crystal & space group & theory & result & observed \\
\hline
monoclinic Rb$_{2}$AsS$_{3}$ & C2/m & HSE06 & calculated smallest valence-to-conduction band separation at the same k-point 3.01 eV & - \\
Na2Te4O9 & P-1 & HSE06 & calculated smallest valence-to-conduction band separation at the same k-point 4.38 eV & - \\
Mg2PN3 & Cmc21 & HSE06 & calculated smallest valence-to-conduction band separation at the same k-point 5.78 eV & - \\
monoclinic CsSe$_{4}$ & P2$_{1}$/c & HSE06 & calculated smallest valence-to-conduction band separation at the same k-point 1.59 eV; calculated band gap including spin-orbit coupling 1.55 eV & - \\
orthorhombic strontium zirconium selenide (SrZrSe$_{3}$) & Pnma & HSE06 & calculated smallest valence-to-conduction band separation at the same k-point 0.83 eV; calculated band gap including spin-orbit coupling 0.78 eV & - \\
VP2O7 & P21 & r2SCAN+U & calculated smallest valence-to-conduction band separation at the same k-point 1.11 eV & - \\
cubic lead zirconate & - & HSE06 & calculated smallest valence-to-conduction band separation at the same k-point 3.48 eV; density ρ 8.06 g/cm3; signed distance to the hull of all other phases (positive above) 100 meV per atom & density 7.9826 g/cm³ (cubic perovskite, 520 K, X-ray density from lattice constant) \\
orthorhombic Rb$_{3}$CoI$_{5}$ & Pnma & r2SCAN+U+rVV10 & calculated smallest valence-to-conduction band separation at the same k-point 2.46 eV & - \\
tetragonal CuIn$_{3}$P$_{2}$Te$_{2}$ & P-4m2 & HSE06 & calculated smallest valence-to-conduction band separation at the same k-point 0.75 eV & - \\
cubic SrPb$_{3}$S$_{4}$ & Pm-3m & HSE06 & calculated smallest valence-to-conduction band separation at the same k-point 0.90 eV; calculated band gap including spin-orbit coupling 0.39 eV & - \\
delta-potassium hexafluoroaluminate & - & r2SCAN & calculated smallest valence-to-conduction band separation at the same k-point 7.42 eV & - \\
monoclinic zinc pyroarsenate (Zn$_{2}$As$_{2}$O$_{7}$) & C2/c & HSE06 & calculated smallest valence-to-conduction band separation at the same k-point 4.36 eV; density ρ 4.77 g/cm3; signed distance to the hull of all other phases (positive above) 6 meV per atom & - \\
rhombohedral sulfur (S) & R-3 & HSE06 & calculated smallest valence-to-conduction band separation at the same k-point 3.05 eV & - \\
Mg2OsH4 & Cmcm & HSE06 & calculated smallest valence-to-conduction band separation at the same k-point 2.99 eV; calculated band gap including spin-orbit coupling 2.22 eV & - \\
orthorhombic lithium cyanide (LiCN) & Pnma & HSE06 & calculated smallest valence-to-conduction band separation at the same k-point 7.31 eV & - \\
orthorhombic Mg$_{2}$VN$_{3}$ & Cmc2$_{1}$ & r2SCANh & calculated smallest valence-to-conduction band separation at the same k-point 3.30 eV; density ρ 3.29 g/cm3; signed distance to the hull of all other phases (positive above) -108 meV per atom & - \\